When O-vacancy defect in a-In-Ga-Zn-O of metal composition In:Ga:Zn = 2:1:1 (atomic) is calculated with DFT (r2SCAN) (remark: a learned potential made the glass; not checked against measurements), the inter-sample standard deviation of the long-range activation barrier for migration from the deepest site, charge state +2 is 0.18 eV. When C₂H₅-precovered Mo(110) (3.6 C₂H₅ per nm²) with adsorbed MoO₂F₂ (1.12 nm² cell) is calculated with rev-vdW-DF2 (remark: this method missed its lab check on clean surfaces), the adsorption energy E_ads (negative = bound) is -3.91 eV. When an O atom (bonded to 1 Ga and 2 Zn; 2.98 Å from the defect) at interstitial H (charge -1; as H on metal; nearest metals Ga at 1.7 Å, In at 1.8 Å, Zn at 3.0 Å, In at 3.0 Å and Zn at 3.1 Å) in amorphous multicomponent oxide with In, Ga and Zn cations in a mole ratio of 2:1:2 is calculated with DFT (r2SCAN) (remark: such values missed their lab check; a learned potential made the glass; usually not the lowest form at this charge; includes a lasting rearrangement of the glass), the ¹⁷O C_Q is 2.63 MHz and the asymmetry parameter η of the electric field gradient tensor is 0.39. When RhH(PF₃)₄(ads) → Rh(PF₃)₄(ads) + H(ads) on Rh(111) at a H precoverage of 7.6 nm⁻² (1.57 nm² cell) is calculated with r2SCAN+rVV10//rev-vdW-DF2 (remark: the same calculation in rev-vdW-DF2 missed its lab check on clean surfaces' barriers; the slab's lower magnetic state isn't used), the energy barrier for the surface reaction from the adsorbed initial state is 0.17 eV and the TS energy vs. gas-phase reactant is -2.35 eV. We ran optB88-vdW//rev-vdW-DF2 on CH₃CH₂OH* → CH₂CH₂OH* + H* on Ru(0001) with 1.9 chd per nm² (1.59 nm² cell, chd: 1,3-cyclohexadiene) (remark: the same calculation in rev-vdW-DF2 missed its lab check on clean surfaces' barriers; the clean surface's cell may differ in width) and found that its ΔΔE_TS (covered − clean, each vs. gas phase) is 0.23 eV. When a Zn atom (with a share of the trapped electrons; neighbours O at 2.02, 2.04 and 2.04 Å; nearest metal In at 2.57 Å; 2.3 Å from the defect) at interstitial H (charge -1; as a hydroxyl; nearest metals Zn at 2.3 Å, Ga at 2.3 Å, In at 2.5 Å, Ga at 2.8 Å and Ga at 3.0 Å) in amorphous multicomponent oxide with In, Ga and Zn cations in a mole ratio of 1:4:1 is calculated with DFT (r2SCAN) (remark: a learned potential made the glass; metals trap two of the electrons, and in HSE06 such forms are almost never as stable as charge +1), the number of s electrons gained within the atom's sphere on introducing the defect is 0.11. When the S_O–Al_Si center in alpha-quartz silica (charge +3, atom: Al with 4 O at 1.65 to 1.89 Å, part of the defect) is calculated with r2SCAN ΔSCF (remark: such values missed their lab check, which had only other elements), the Al 2p core-level shift with respect to Al_Si in the -1 charge state is 6.47 eV, the Al 2p initial-state CLS vs. Al_Si (q = -1) is 6.62 eV and the final-state screening term in ΔE_B(Al 2p) relative to Al_Si(q = -1) is -0.15 eV. We ran RPBE on Cl_Mo at the (103)[010] symmetric tilt grain boundary in C11b MoSi₂ (one solute atom per 0.99 nm²) (remark: not checked against measurements) and found that its min E_seg vs. substitutional solute in bulk MoSi₂ (E_seg < 0: segregation favored) is -0.88 eV. When a vacuum-separated HfO₂ (010) slab containing 2 cation planes and constructed from the non-centrosymmetric orthorhombic structure (space group Pca2_1) (polar axis c, with 2 × (O replaced by 2 F) on each face per 26 Å² cell) is calculated with one-shot HSE06 on r2SCAN+rVV10 orbitals and geometries (remark: not checked against measurements; it may have no barrier to the lower form; only metastable; the k-mesh can miss a band edge), the ionisation energy (mean of both faces) is 11.29 eV, the electron affinity averaged over both surfaces is 3.80 eV and the theoretical E_g (counting any surface states) is 7.48 eV. We ran hybrid DFT (HSE06) on the Ti_Hf–Al_Zr center in HZO (Pc) (polar orthorhombic phase, Hf and Zr in alternate (001) planes, charge -2, spin 1/2, about C1 symmetry, nucleus: Hf with 7 O at 2.02 to 2.31 Å, 3.78 Å from the atom with the most spin) (remark: hardly checked against measurements for such a metal; the isotropic part lacks core polarization) and found that its Hf-177 isotropic HFCC is 2.82 MHz and its dipolar ¹⁷⁷Hf hyperfine coupling constant T (A∥ = a_iso + 2T) is 0.27 MHz. When monoclinic P21/c HfO₂ co-doped with Ba (3.12%) and Mo (3.12%) on the cation sublattice (stress-free, one quasi-random Hf30BaMoO64 cell) is calculated with hybrid DFT (HSE06) (remark: not checked against measurements), the ε_∞ (mean) is 4.36. When vacancy-assisted Ru migration in OsAl (Pm-3m) (on Os's site, paired with a vacancy of Os) is calculated with DFT (r2SCAN), the Bader charge of Ru in the lowest-energy configuration is -2.00 e, the local magnetic moment on Ru in the most stable configuration is 0 μ_B, the relaxation volume in the lowest-energy state is -2.2 Å³, the d_min(Ru-Al) in the lowest-energy configuration is 2.58 Å and the d_min(Ru-Os) in the lowest-energy configuration is 2.99 Å.